{"formula": "SrSnF6", "sg": "#166", "xc": "DFT-r2SCAN", "density [g/cm³]": 4.840, "mean distance to the nearest neighbour [Å]": 2.054, "lattice constant a [Å]": 7.260, "lattice constant c [Å]": 7.223, "mean distance from the Sn site to its 6 nearest neighbours [Å]": 1.968}